Simulation summary

With hybrid DFT (HSE06), we obtain for an O vacancy near the interface of amorphous Al2O3 on amorphous SiO2 (1.2 Å into the amorphous Al2O3 from interface 1, at a site bonded to 3 Al) (remark: one site in one model; a metastable level; a nearby site is lower; a lower state of another sort isn't counted; includes a wider rearrangement of the stack; a lower structure may be missing; this method missed its lab check; includes rebonding) an unrelaxed trap level (+1 → +2, initial-state geometry) above the valence band top of amorphous Al₂O₃ of 1.37 eV, an energy gained by relaxing the defect in charge state +2 from the geometry of charge state +1 of 2.44 eV and a configuration-coordinate difference ΔQ between the +2 and +1 charge states of 15.1 amu^½ Å.